DFT results

LuY3Mg2 (P4/mmm)
functional: HSE06
density of states within about 0.2 eV of the Fermi energy: 0.890 states/eV per atom

SbSeCl (C2/m), +2% biaxial strain in the (100) plane
functional: HISS+SOC
theoretical minimum direct band gap: 2.110 eV